Computed values

Mg3S2Se [Immm] / DFT (PBEsol) / ΔE_f: -1.4 eV atom⁻¹
Mg2ZnS3 [P-3m1] / WC (remark: doubtful: it includes the strain energy of another functional's geometry) / ΔE_f: -1.2 eV atom⁻¹
Ta4MoC4 [I4/m] / SCAN+rVV10 / ΔE_f: -0.6 eV atom⁻¹
Rh2PdGa [I4/mmm] / DFT-LDA / ΔE_f: -0.3 eV atom⁻¹
TaMo3C2N2 [P3m1] / HSE06 hybrid DFT (remark: doubtful: it includes the strain energy of another functional's geometry) / ΔE_f: -0.3 eV atom⁻¹
CdZn3S4 [Amm2] / DFT (PBEsol) / ΔE_f: -0.7 eV atom⁻¹
Mg3Te2S [Cc] / DFT (PBEsol) / ΔE_f: -1.0 eV atom⁻¹
SnTiS2Se2 [P3m1] / r2SCAN+rVV10 / ΔE_f: -1.0 eV atom⁻¹
BeOsSn [I4mm] / LAK / ΔE_f: 0.1 eV atom⁻¹
NbNiGe [P4/nmm] / PET-OMat-S (machine-learned potential) / ΔE_f: -0.5 eV atom⁻¹
ScGaAu2O6 [P2/m] / DFT (PBEsol) / ΔE_f: -1.4 eV atom⁻¹
Mo2RhIr [Pmmm] / DFT (PBEsol) / ΔE_f: -0.3 eV atom⁻¹
LiPbP [P4/nmm] / r2SCAN meta-GGA / ΔE_f: -0.4 eV atom⁻¹
ZrVSe2Te2 [P2/m] / r2SCAN+rVV10 / ΔE_f: -1.0 eV atom⁻¹
CdZn6S7 [R3m] / DFT-LDA (remark: doubtful: it includes the strain energy of another functional's geometry) / ΔE_f: -0.8 eV atom⁻¹
BaSrHf3Se8 [Cm] / r2SCAN+D3(BJ) / ΔE_f: -1.8 eV atom⁻¹
TaVAu6 [Cmmm] / BEEF-vdW / ΔE_f: 0.1 eV atom⁻¹
La5C [R-3m] / HSE06+D3(BJ) / ΔE_f: -0.1 eV atom⁻¹
NiAs-type ScTe [P63/mmc] / SCAN+rVV10 / ΔE_f: -1.3 eV atom⁻¹
SnGeSiO6 [P312] / optB88-vdW / ΔE_f: -2.2 eV atom⁻¹
LuZrTaO6 [P4_2nm] / DFT (PBEsol) / ΔE_f: -3.3 eV atom⁻¹
Zr2AlN [R3m] / RPA@r2SCAN / ΔE_f: -1.1 eV atom⁻¹
Zr2As2S [I4/mmm] / rSCAN / ΔE_f: -1.0 eV atom⁻¹
WCuPtNi [I-4m2] / r2SCAN meta-GGA / ΔE_f: 0.0 eV atom⁻¹